DFT results

formula & space group & theory & lowest ω_opt(Γ) (< 0 if imaginary) [cm⁻¹] \\
\hline
Re2Si & P6_3/mmc & DFT-PBEsol & -148.2 \\